## Tl6SeSF2 (P1, No. 1)
r2SCAN+rVV10 results
mean net atomic charge of Tl from Bader analysis: 0.58 e
mean net atomic charge of Se from Bader analysis: -0.88 e
mean net atomic charge of S from Bader analysis: -0.97 e
mean net atomic charge of F from Bader analysis: -0.81 e

## Sr2In5Sn (I4mm, No. 107)
DFT-r2SCAN results
lightness in the CIE L*a*b* color space: 82
redness (a*): 2
color parameter b*: -3
metric chroma C*ab: 3

## C14H20CaO2 (Fdd2, No. 43)
r2SCAN+rVV10 results
conduction-band effective mass: 4.00 m_0

## MgInF3 (C2/m, No. 12)
r2SCAN+rVV10 results
hole DOS mass mdh: 3.5 m_0
effective valence band density of states (300 K): 1.7e+20 per cm³
VB1–VB2 splitting: 1.42 eV

## Na2Ag2TiS4 (I-42m, No. 121)
r2SCAN+rVV10 results
magnitude of the S quadrupole coupling constant: 7.17 MHz
maximum sulfur nuclear quadrupole resonance (NQR) frequency: 3.74 MHz

## (C8H14N2)Br2 (P-1, No. 2)
r2SCAN+rVV10 results
distance to the convex hull: 109 meV/atom
cohesive energy: 4.36 eV atom⁻¹
density ρ: 1.96 g/cm3

## Ba2SnSe3F2 (Pnma, No. 62)
r2SCAN+rVV10 shifted to the HSE06 gap results
refractive index along the a axis at 589 nm: 2.41
real part of the refractive index for E ∥ b at 589 nm: 2.45
refractive index nc at 589 nm: 2.30

## Na2CeYO4 (P2/m, No. 10)
r2SCAN+U results
magnetic moment: 0.0 μ_B/atom